Task: estimate the DFT (PBE) result for the (11-20) surface of InGaNAs (P3m1) (3.8 Å film) (remark: doubtful: it includes the strain energy of another functional's geometry).
Answer: surface energy per unit area 0.49 J/m2

Q: What does WC give for the (100) surface of LiCoPO4 (I-4) (7.1 Å film) (remark: doubtful: it includes the strain energy of another functional's geometry)?
A: The surface energy per unit area is 0.80 J/m2.

Q: What does MACE-MPA-0 (machine-learned potential) give for the MnZn(110) surface (Pm-3m) (8.3 Å thick film)?
A: The surface energy per unit area is 1.36 J/m2.

Q: What does DFT (PBEsol) give for the (010) surface of TaWC2 (C2/m) (6.2 Å film)?
A: The surface energy per unit area is 3.08 J/m2.

Task: estimate the DFT (r2SCAN) result for the HfNi<sub>3</sub>(0001) surface (R-3m) (19.0 Å thick film).
Answer: surface energy per unit area 2.37 J/m2

Task: estimate the MACE-MPA-0 (machine-learned potential) result for the Ca<sub>2</sub>CuO<sub>2</sub>Cl<sub>2</sub>(100) surface (I4/mmm) (7.6 Å thick film).
Answer: surface energy per unit area 0.61 J/m2

Task: estimate the DFT (LDA) result for the (100) surface of MnP-type NiSi (Pnma) (10.2 Å film) (remark: doubtful: it includes the strain energy of another functional's geometry).
Answer: surface energy per unit area 2.57 J/m2

Q: What does PET-OMAD-S (machine-learned potential) give for the HfTi<sub>2</sub>N<sub>3</sub>(010) surface (Immm) (4.4 Å thick film)?
A: The surface energy per unit area is 1.42 J/m2.

Task: estimate the DFT (PBE) result for the aragonite-type PbCO<sub>3</sub>(001) surface (4.3 Å thick film).
Answer: surface energy per unit area 0.22 J/m2

Task: estimate the PET-OMat-S (machine-learned potential) result for the Nowotny–Juza LiMgAs(110) surface (4.4 Å thick film).
Answer: surface energy per unit area 0.58 J/m2

Q: What does DFT (PBEsol) give for the PtSn<sub>4</sub>(001) surface (Ccce) (12.8 Å thick film)?
A: The surface energy per unit area is 0.79 J/m2.

Task: estimate the DFT (PBE) result for the (11-20) surface of rhombohedral Bi (R-3m) (6.9 Å film).
Answer: surface energy per unit area 0.38 J/m2
In the lab, Bi (phase not stated) shows a mean surface energy of 0.55 J/m² (523 K).

Q: What does PET-OMat-S (machine-learned potential) give for the Ni<sub>2</sub>P(10-10) surface (P-62m) (20.1 Å thick film)?
A: The surface energy per unit area is 1.27 J/m2.

Task: estimate the DFT (PBEsol) result for the Ag<sub>2</sub>GeS<sub>3</sub>(010) surface (Cmc2<sub>1</sub>) (3.5 Å thick film) (remark: doubtful: it includes the strain energy of another functional's geometry).
Answer: surface energy per unit area 0.32 J/m2

Q: What does LAK give for the B3 AlAs(110) surface (22.3 Å thick film) (remark: doubtful: it includes the strain energy of another functional's geometry)?
A: The surface energy per unit area is 0.89 J/m2.

Q: What does MACE-MPA-0 (machine-learned potential) give for the ordered Sn<sub>0.5</sub>Ge<sub>0.5</sub>N(010) surface (Ima2) (3.9 Å thick film)?
A: The surface energy per unit area is 0.78 J/m2.

Task: estimate the DFT (LDA) result for the (11-20) surface of NaNbO3 (R3c) (8.1 Å film).
Answer: surface energy per unit area 1.28 J/m2

Q: What does DFT (PBEsol) give for the ordered Sc<sub>0.8</sub>Al<sub>0.2</sub>N(010) surface (Immm) (6.6 Å thick film)?
A: The surface energy per unit area is 1.27 J/m2.

Task: estimate the PET-OMAD-S+D3(BJ) (machine-learned potential) result for the ordered In<sub>0.5</sub>Al<sub>0.5</sub>Sb(11-20) surface (R3m) (4.5 Å thick film).
Answer: surface energy per unit area 0.66 J/m2

Task: estimate the DFT (PBEsol) result for the TiSiGe(110) surface (F222) (4.2 Å thick film).
Answer: surface energy per unit area 1.94 J/m2

Task: estimate the PET-MAD-S 1.6 (machine-learned potential) result for the Li<sub>2</sub>SnF<sub>6</sub>(10-10) surface (P-31m) (8.7 Å thick film).
Answer: surface energy per unit area 0.38 J/m2

Q: What does DFT (LDA) give for the ordered Hf<sub>0.5</sub>Ti<sub>0.5</sub>Si(010) surface (Pmc2<sub>1</sub>) (10.3 Å thick film) (remark: doubtful: it includes the strain energy of another functional's geometry)?
A: The surface energy per unit area is 2.89 J/m2.

Task: estimate the DFT (PBEsol) result for the (110) surface of Ta4SeS (P4mm) (4.7 Å film).
Answer: surface energy per unit area 1.67 J/m2

Task: estimate the DFT (PBE) result for the L10 NiPt(101) surface (P4/mmm) (4.3 Å thick film).
Answer: surface energy per unit area 1.70 J/m2